Computed values

| crystal | system | method | remark | Fermi level, counted upwards from the conduction band minimum, at which the ion takes two electrons and parts into a neutral O vacancy and a distant ion (charge +1) [eV] |
|---|---|---|---|---|
| amorphous InGaZnO₄ with one O atom replaced by Cl | O site with d(O–Ga) = 1.86 Å, d(O–Zn) = 1.97 Å, d(O–In) = 2.21 Å in the defect-free cell | HSE06 (relaxed in HSE06) | a learned potential made the glass; not checked against measurements; one site in one model; includes a lasting rearrangement of the glass | 0.40 |